Computed values

Formula & Space group & Case & Theory & Result \\
\hline
NbWS4 & Cm & - & PBE+D3(BJ) & volume 17.8 Å³/atom \\
GeSSe & P-3m1 & Hf substituting for Ge (next to 6 S), 1 in 8 & r2SCAN+D3(BJ) & electronic density of states near the Fermi level (within about 0.4 eV) 0.166 states/eV per atom \\